The fluorine-fluorine pair (F_O–F_i) in IGZO in P2/m (Ga and Zn ordered in rows, charge +1, spin 1/2, on the O site with 2 Ga and 2 Zn at a mean 1.99 Å, about C1 symmetry, nucleus: Ga with 5 O at 1.89 to 2.09 Å, 3.5 Å from the atom with the most spin) was studied in r2SCAN on HSE06 geometries, where its net spin within the atom's Voronoi cell equals -0.002 electrons.
Within HSE06 on r2SCAN geometries, the intrinsic stacking fault (ISF) on (111) in gallium arsenide in F-43m (repeated every 46 Å) (remark: a shift away from the gap comes only from the repetition; may be wrong, to judge by measurements) is found to have a theoretical bandgap narrowing of 0.011 eV, a valence band maximum relative to that of the perfect crystal of 0.021 eV and a ΔE_c relative to the perfect crystal (positive = higher in energy) of 0.011 eV.
the carbon–bromine neutral-atom pair in isolation (lowest electronic state found, relative to the separate atoms) was studied in scalar-relativistic CCSD(T) (remark: not checked against measurements), where its V(r = 0.4 Å) equals 876.2 eV, its V(r = 0.45 Å) equals 630.0 eV, its V(r = 0.5 Å) equals 464.0 eV, its V(r = 0.6 Å) equals 268.8 eV, its V(r = 0.7 Å) equals 166.1 eV and its V(r = 0.8 Å) equals 104.1 eV.
Within transition-state theory on HSE06-D3(BJ)//r2SCAN+rVV10, the reaction O-H* + HfCl4 → O-HfCl3* + HCl at a full inhibitor layer of (dimethylamino)trimethylsilane (bound by SiMe3(NMe2) + H* → SiC3H9* + C2H7N; 2.8 per nm²) on Cu2O(100) slab with 5.6 bridge-bonded OH per nm² (native Cu oxide model) (1.43 nm² cell, gas at 10 Pa) (remark: not checked against measurements; from a constrained structure, not a true saddle; the products lie above the transition state; the separated products may be too high; with estimated vibrations) is found to have a log10 of the net turnover frequency in s⁻¹ at 150 °C, neglecting competing reactions of -17.0, a log10 of the net turnover frequency in s⁻¹ at 250 °C, neglecting competing reactions of -13.4 and a log10 of the net turnover frequency in s⁻¹ at 350 °C, neglecting competing reactions of -10.9.
Within transition-state theory on rev-vdW-DF2//r2SCAN+rVV10, bis(ethylcyclopentadienyl)ruthenium adsorbed on a full inhibitor layer of butylamine (bound by BuNH2 → C4H10N* + ½ H2; 6.1 per nm²) on bare Cu(111) surface (1.48 nm² cell, gas at 10 Pa) (remark: not checked against measurements; with estimated vibrations) is found to have a log10 of the fractional coverage of physisorbed or chemisorbed intact molecules in equilibrium with the gas at 250 °C, not counting reactions of -11.7.
gaseous hfac (name: the neutral radical of the hexafluoroacetylacetonato ligand) was studied in B2GP-PLYP-D3(BJ)//ωB97X-D3(BJ), where its AEA equals 4.17 eV.
Within PBEsol, Pd3In in Pm-3m (remark: not checked against measurements) is found to have a λ_e-ph of 0.251, a λ_tr of 0.256 and a logarithmic average phonon frequency ω_log of 10.8 meV.
CCHCHCCHC_ads on ruthenium (10-11) was studied in optB88-vdW//rev-vdW-DF2 (remark: the same calculation in rev-vdW-DF2 missed its lab check), where its ΔE_form (ref. CH4(g) and H2(g)) equals 4.63 eV.
LuZn2 in Imma (r2SCAN structure, axes a < b < c) was studied in LAK, where its product of bulk resistivity and electron mean free path for current along a, with constant mean free path equals 12.0 ×10⁻¹⁶ Ω m², its (ρ₀λ)_b, constant mean free path equals 13.6 ×10⁻¹⁶ Ω m², its product of bulk resistivity and electron mean free path for current along c, with constant mean free path equals 17.9 ×10⁻¹⁶ Ω m² and its ρλ (constant λ, from direction-averaged σ) equals 14.1 ×10⁻¹⁶ Ω m².
Within r2SCAN with HSE06 band edges, B on N's site in ScAl7N8 in Cm (an ordered alloy, on the 2a site with 4 Al neighbours at a mean 1.94 Å) (remark: an unsure finite-size correction; the host's gap may be too narrow) is found to have a transition level ε(+4/+3) measured from the VBM of 1.39 eV, a transition level ε(+4/+3) measured down from the CBM of 3.96 eV, a transition level ε(+3/+1) measured from the VBM of 1.64 eV and a transition level ε(+3/+1) measured down from the CBM of 3.70 eV.
Within transition-state theory on optB88-vdW//r2SCAN+rVV10 (no better than guessing on published processes), the initial uptake of tricarbonyl(trimethylenemethane)ruthenium after the inhibitor 3-hexyne (100 Pa; a full layer wherever it stays) on bare tungsten(110) versus amorphous SiO2, OH coverage 4.1 nm⁻² (precursor at 10 Pa) (remark: r2SCAN+rVV10 missed its lab check on sticking probabilities; first steps on ideal surfaces, not a film's selectivity; one patch of a glass that a learned potential made; the reference surface relaxed to a lower form; the slab has a lower form; this approach missed its lab check on selectivity; uptake on W(110) is rough) is found to have a log10 of the ratio of the uptake rate on W(110) to that on SiO2 at 150 °C of -27.1.
one W atom on free-standing pristine monolayer 1H-WSe2, at 6% biaxial tension (at the transition state for passing through) was studied in r2SCAN+rVV10, where its distance from the sheet's mid-plane equals 1.46 Å, its q_Bader(W) equals 0.76 e, its W magnetic moment (Hirshfeld) equals 0.00 Bohr magnetons, its net magnetic moment (spin) equals 0 Bohr magnetons, its shortest W-W separation equals 2.28 Å and its shortest W–Se interatomic distance equals 2.45 Å.
Within scalar-relativistic PBE0, the boron–calcium neutral-atom pair in isolation (lowest electronic state found, relative to the separate atoms) (remark: not checked against measurements) is found to have a V(r = 0.35 Å) of 703.5 eV, a V(r = 0.4 Å) of 506.0 eV, a V(r = 0.45 Å) of 377.3 eV, a V(r = 0.5 Å) of 290.3 eV, a V(r = 0.6 Å) of 181.1 eV and a V(r = 0.7 Å) of 112.4 eV.
gaseous SiF2(SH)⁺ (singlet, cation of: difluoro(sulfanyl)silicon) was studied in ωB97X-D3(BJ), where its central atom–ligand distance d(Si–F) equals 1.537 Å, its r(Si-S) equals 2.010 Å, its F–Si–F interatomic angle equals 116 deg, its smallest fluorine–silicon–sulfur angle equals 121 deg and its largest ∠F–Si–S equals 124 deg.
A Cl atom (in Cl3Si; bonded to Si, and to Al of the surface) of reacted SiCl4 (split into Cl3Si (on Al) and Cl (on Al)) on pristine Al(111) (coverage 0.91 per nm²) was studied in r2SCAN on r2SCAN+rVV10 geometries (remark: other products may be lower), where its Bader effective charge of chlorine in the ground state equals -0.80 e, its Bader atomic charge q(Cl) in the core-hole final state, hole charge counted equals -0.13 e and its gain in QTAIM electron population of the adsorbate due to the core hole (exaggerates the charge transfer) equals 0.45.
the gas-phase reaction Sc(OH)3 → Sc(OH)2 + OH was studied in ωB97M(2)//PBE0-D3(BJ) (remark: not checked against measurements), where its bond-breaking enthalpy at 298 K equals 522.3 kJ/mol.